DFT results

We ran LDA on triclinic RbLi2InBr5Cl [#1] (remark: doubtful: it includes the strain energy of another functional's geometry) and found that its energy of mixing ΔE_mix (reference states: RbLi2InCl6 and RbLi2InBr6, both in space group R-3) is 0.769 meV per atom.